Computed values

[transition-state theory on rev-vdW-DF2//r2SCAN+rVV10] amorphous HfO2 with 6.7 OH per nm², reaction O-H* + HfCl4 → O-HfCl3* + HCl at a full inhibitor layer of phenylphosphonic acid (bound by PhPO3H2 + OH* → PC6H5O3* + H* + H2O; 3.3 per nm²), 1.19 nm² cell, gas at 10 Pa (remark: not checked against measurements; an unconfirmed saddle; one patch of a glass that a learned potential made; with estimated vibrations): log10 of the net rate per site in s⁻¹ at 150 °C, for this reaction in the absence of competing ones = -4.0, log10 of the net rate per site in s⁻¹ at 250 °C, for this reaction in the absence of competing ones = -3.6, log10 of the net rate per site in s⁻¹ at 350 °C, for this reaction in the absence of competing ones = -3.3